Calculated properties

| Formula | System | Theory | Remark | Result |
|---|---|---|---|---|
| model SiOCH: methylated a-SiO2, 2.8 Si-CH3 nm⁻², 1.4 OH nm⁻² | reaction Ru(dmbd)(CO)3 → Ru(dmbd)(CO)2* + CO (Ru(dmbd)(CO)3 = tricarbonyl(2,3-dimethylbutadiene)ruthenium), 1.45 nm² cell, gas at 10 Pa | transition-state theory on rev-vdW-DF2//r²SCAN+rVV10 | not checked against measurements; one patch of a glass that a learned potential made; the slab may have a lower form | Arrhenius activation energy of desorption of the gaseous product (250 °C) 0.27 eV; log10 of the rate constant of desorption of the gaseous product in s⁻¹ (250 °C) 12.8 |
| amorphous Si3N4 surface with 4.3 NH2 nm⁻² and 4.3 NH nm⁻² | reaction C7H5O2* + H* → PhCOOH at a full inhibitor layer of benzoic acid (bound by PhCOOH + NH2* → C7H5O2* + NH3; 4.3 per nm²), 1.16 nm² cell | transition-state theory on r²SCAN+rVV10 | this method missed its lab check on layers' densities and losses; its edge-sharing tetrahedra may be unusually reactive; one patch of a glass that a learned potential made; other bonds change too; the slab has a lower form | Arrhenius activation energy of desorption of the gaseous product (250 °C) 1.01 eV; log10 of the prefactor of desorption of the gaseous product in s⁻¹ (250 °C) 18.0; log10 of the rate constant of desorption of the gaseous product in s⁻¹ (250 °C) 8.3 |